single Zn atom on S-deficient freestanding monolayer 1T-PtS₂, with a closest pair of S atoms removed from the top and bottom surfaces | RPBE on r2SCAN+rVV10 geometries (remark: the same calculation in r2SCAN+rVV10 missed its lab check; the empty opening is metastable) | E_bind at the most favourable binding site, free-atom reference, positive when bound 0.94 eV | transition-state energy for penetration relative to the free atom 0.43 eV | most favorable site energy, adatom on the perfect sheet as reference -0.77 eV | transition-state energy for passing through the sheet, relative to an adatom on the pristine sheet 0.60 eV
one Rh atom on free-standing monolayer 1H-MoTe2 with O in place of one Te of the upper face | rev-vdW-DF2 on r2SCAN+rVV10 geometries (remark: the same calculation in r2SCAN+rVV10 missed its lab check) | E_bind at the most favourable binding site, free-atom reference, positive when bound 3.97 eV | transition-state energy for penetration relative to the free atom -2.87 eV | most favorable site energy, adatom on the perfect sheet as reference -0.60 eV | transition-state energy for passing through the sheet, relative to an adatom on the pristine sheet 0.51 eV
one Cs atom on a free-standing graphene monolayer with a divacancy and 4 substitutional N at its rim | HSE06+rVV10 on r2SCAN+rVV10 geometries (remark: the same calculation in r2SCAN+rVV10 missed its lab check) | E_bind at the most favourable binding site, free-atom reference, positive when bound 3.33 eV | transition-state energy for penetration relative to the free atom 5.10 eV | most favorable site energy, adatom on the perfect sheet as reference -1.68 eV | transition-state energy for passing through the sheet, relative to an adatom on the pristine sheet 6.75 eV
single Fe atom on freestanding monolayer 1H-MoTe₂ with an O_Te substitutional defect in the upper face | RPBE on r2SCAN+rVV10 geometries (remark: the same calculation in r2SCAN+rVV10 missed its lab check) | E_bind at the most favourable binding site, free-atom reference, positive when bound 2.05 eV | transition-state energy for penetration relative to the free atom -0.99 eV | most favorable site energy, adatom on the perfect sheet as reference -1.07 eV | transition-state energy for passing through the sheet, relative to an adatom on the pristine sheet -0.01 eV
single Mn atom on defective monolayer h-BN (free-standing, single B vacancy) | r2SCAN+rVV10 (remark: this method missed its lab check) | E_bind at the most favourable binding site, free-atom reference, positive when bound 8.11 eV | transition-state energy for penetration relative to the free atom -7.45 eV | most favourable site energy per Mn atom relative to bulk Mn -4.65 eV | E_f of the penetration transition state (μ_Mn = bulk Mn) -3.99 eV | most favorable site energy, adatom on the perfect sheet as reference -7.94 eV | transition-state energy for passing through the sheet, relative to an adatom on the pristine sheet -7.28 eV
lone palladium atom on a free-standing one-layer 1H-WSe₂ membrane with a top-side Se vacancy dimer | RPBE on r2SCAN+rVV10 geometries (remark: the same calculation in r2SCAN+rVV10 missed its lab check) | E_bind at the most favourable binding site, free-atom reference, positive when bound 3.34 eV | transition-state energy for penetration relative to the free atom 1.06 eV | most favorable site energy, adatom on the perfect sheet as reference -2.18 eV | transition-state energy for passing through the sheet, relative to an adatom on the pristine sheet 2.22 eV
one Pb atom on a freestanding ML h-BN membrane with a tetra-vacancy (N site and its three nearest-neighbour sites empty) | r2SCAN+rVV10 (remark: this method missed its lab check) | E_bind at the most favourable binding site, free-atom reference, positive when bound 6.29 eV | transition-state energy for penetration relative to the free atom -6.22 eV | most favourable site energy per Pb atom relative to bulk Pb -3.19 eV | E_f of the penetration transition state (μ_Pb = bulk Pb) -3.12 eV | most favorable site energy, adatom on the perfect sheet as reference -5.76 eV | transition-state energy for passing through the sheet, relative to an adatom on the pristine sheet -5.69 eV
aluminium in No. 225, interstitial O paired with F sitting off-centre in the Al vacancy, 108-site supercell, F–O distance 2.67 Å, no shared host neighbors, F coordinated by 3 Al and O by 3 Al | RPBE on rescaled r2SCAN geometries (remark: not checked against measurements; takes r2SCAN's k-mesh correction, which is too large for this functional; may include binding to the vacancy beside F; the interaction reaches far, so further shells and periodic images may matter) | binding energy E_b (positive values indicate an attractive interaction) 0.284 eV
Pd/1T-TiS₂ monolayer with one upper-face S monovacancy (one Pd atom, no substrate) | rev-vdW-DF2 on r2SCAN+rVV10 geometries (remark: the same calculation in r2SCAN+rVV10 missed its lab check) | E_bind at the most favourable binding site, free-atom reference, positive when bound 3.23 eV | transition-state energy for penetration relative to the free atom -2.14 eV | most favorable site energy, adatom on the perfect sheet as reference 0.18 eV | transition-state energy for passing through the sheet, relative to an adatom on the pristine sheet 1.27 eV
one Sc atom on a free-standing graphene monolayer with a divacancy and 4 substitutional N at its rim | r2SCAN+rVV10 (remark: this method missed its lab check) | E_bind at the most favourable binding site, free-atom reference, positive when bound 8.63 eV | transition-state energy for penetration relative to the free atom -7.57 eV | most favourable site energy per Sc atom relative to bulk Sc -4.43 eV | E_f of the penetration transition state (μ_Sc = bulk Sc) -3.38 eV | most favorable site energy, adatom on the perfect sheet as reference -7.07 eV | transition-state energy for passing through the sheet, relative to an adatom on the pristine sheet -6.02 eV
single Hf atom on Se-deficient freestanding monolayer 1T-PtSe₂, with a closest pair of Se atoms removed from the top and bottom surfaces | RPBE on r2SCAN+rVV10 geometries (remark: the same calculation in r2SCAN+rVV10 missed its lab check; a lower state that displaces an atom of the sheet isn't counted) | E_bind at the most favourable binding site, free-atom reference, positive when bound 7.44 eV
copper in No. 225, pair of substitutional aluminum (replacing copper) and interstitial nitrogen atoms, 108-site cell, d_pair = 4.05 Å, 1 host neighbor in common, CN(N–Cu) = 6 | PBEsol on rescaled r2SCAN geometries (remark: not checked against measurements) | binding energy E_b (positive values indicate an attractive interaction) 0.011 eV
isolated Re atom on a suspended pristine 1T-TiS₂ monolayer | RPBE on r2SCAN+rVV10 geometries (remark: the same calculation in r2SCAN+rVV10 missed its lab check; a second code binds it more weakly) | E_bind at the most favourable binding site, free-atom reference, positive when bound 5.32 eV | transition-state energy for penetration relative to the free atom -3.66 eV
one Sb atom on free-standing monolayer 1H-MoTe2 with one Te vacancy in the upper face | RPBE on r2SCAN+rVV10 geometries (remark: the same calculation in r2SCAN+rVV10 missed its lab check) | E_bind at the most favourable binding site, free-atom reference, positive when bound 3.12 eV | transition-state energy for penetration relative to the free atom 2.09 eV | most favorable site energy, adatom on the perfect sheet as reference -3.14 eV | transition-state energy for passing through the sheet, relative to an adatom on the pristine sheet 2.07 eV
one Li atom on free-standing pristine monolayer h-BN, at 6% biaxial tension | r2SCAN+rVV10 (remark: this method missed its lab check) | E_bind at the most favourable binding site, free-atom reference, positive when bound 0.17 eV | transition-state energy for penetration relative to the free atom 3.72 eV | most favourable site energy per Li atom relative to bulk Li 1.45 eV | E_f of the penetration transition state (μ_Li = bulk Li) 5.34 eV
one Hf atom on free-standing pristine monolayer h-BN | HSE06+rVV10 on r2SCAN+rVV10 geometries (remark: the same calculation in r2SCAN+rVV10 missed its lab check) | E_bind at the most favourable binding site, free-atom reference, positive when bound 0.78 eV | transition-state energy for penetration relative to the free atom 3.28 eV
one Ti atom on free-standing graphene with a divacancy whose 4 rim atoms each carry one H | r2SCAN+rVV10 (remark: this method missed its lab check) | E_bind at the most favourable binding site, free-atom reference, positive when bound 2.44 eV | transition-state energy for penetration relative to the free atom -1.99 eV | most favourable site energy per Ti atom relative to bulk Ti 2.43 eV | E_f of the penetration transition state (μ_Ti = bulk Ti) 2.89 eV | most favorable site energy, adatom on the perfect sheet as reference -0.94 eV | transition-state energy for passing through the sheet, relative to an adatom on the pristine sheet -0.49 eV
copper dialuminide in No. 140, interstitial N-N pair, N atoms separated by 4.94 Å in a θ-phase supercell of 96 sites, each next to 4 Al, no host atom adjacent to both | RPBE on rescaled r2SCAN geometries (remark: not checked against measurements; may not be converged with the k-mesh) | binding energy E_b (positive values indicate an attractive interaction) -0.010 eV
one Fe atom on a freestanding ML h-BN membrane with a tetra-vacancy (N site and its three nearest-neighbour sites empty) | HSE06+rVV10 on r2SCAN+rVV10 geometries (remark: the same calculation in r2SCAN+rVV10 missed its lab check) | E_bind at the most favourable binding site, free-atom reference, positive when bound 7.27 eV | transition-state energy for penetration relative to the free atom -7.21 eV | most favorable site energy, adatom on the perfect sheet as reference -7.28 eV | transition-state energy for passing through the sheet, relative to an adatom on the pristine sheet -7.22 eV
one Zr atom on free-standing pristine monolayer GaS | RPBE on r2SCAN+rVV10 geometries (remark: the same calculation in r2SCAN+rVV10 missed its lab check; the atom pulls one of the sheet's from its place; a lower state that displaces an atom of the sheet isn't counted) | E_bind at the most favourable binding site, free-atom reference, positive when bound 2.95 eV
Al adatom on freestanding h-BN monolayer with a B vacancy, biaxially stretched by 4% | r2SCAN+rVV10 (remark: this method missed its lab check) | E_bind at the most favourable binding site, free-atom reference, positive when bound 11.91 eV | most favourable site energy per Al atom relative to bulk Al -8.18 eV | most favorable site energy, adatom on the perfect sheet as reference -11.52 eV
isolated Zr atom on a suspended pristine 1T-TiS₂ monolayer | HSE06+rVV10 on r2SCAN+rVV10 geometries (remark: the same calculation in r2SCAN+rVV10 missed its lab check) | E_bind at the most favourable binding site, free-atom reference, positive when bound 6.17 eV | transition-state energy for penetration relative to the free atom -4.97 eV
single Cr atom on free-standing graphene with a six-atom vacancy (one ring removed) whose 6 edge atoms are substituted by O | RPBE on r2SCAN+rVV10 geometries (remark: the same calculation in r2SCAN+rVV10 missed its lab check) | E_bind at the most favourable binding site, free-atom reference, positive when bound 0.85 eV | most favorable site energy, adatom on the perfect sheet as reference -0.89 eV
single Sb atom on freestanding monolayer 1H-MoS₂ with one Mo and its six coordinating S atoms removed | RPBE on r2SCAN+rVV10 geometries (remark: the same calculation in r2SCAN+rVV10 missed its lab check; the empty opening is metastable) | E_bind at the most favourable binding site, free-atom reference, positive when bound 6.18 eV | most favorable site energy, adatom on the perfect sheet as reference -6.38 eV